Calculated properties

Q: What does RPBE ΔSCF on r2SCAN+rVV10 geometries give for a surface Ru atom (bonded to 6 Al and 4 Ru, and to C of the adsorbate; 0.1 Å above the adsorbate-free surface's top heavy atom) beside intact adsorbed Mo(CO)6 on clean RuAl(110) (surface concentration Γ = 1.00 nm⁻²) (remark: its lab check passed, but had no case like this; at best metastable, as a reacted form is lower)?
A: The core-level Ru 3d5/2 binding-energy shift (relative to the substrate's own line) is 0.50 eV.